Calculated properties

RPBE run on S diffusion along the Σ9 (114)[1-10] STGB in fcc Rh (remark: the same calculation in r2SCAN missed its lab check) finished: migration barrier of the pair of substitutional S and a vacancy on Rh sites (along [1-10]) = 0.88 eV, migration barrier of the pair of substitutional S and a vacancy on Rh sites (along [22-1]) = 1.30 eV, migration barrier of the S interstitial or interstitialcy (along [1-10]) = 0.89 eV, migration barrier of the S interstitial or interstitialcy (along [22-1]) = 2.27 eV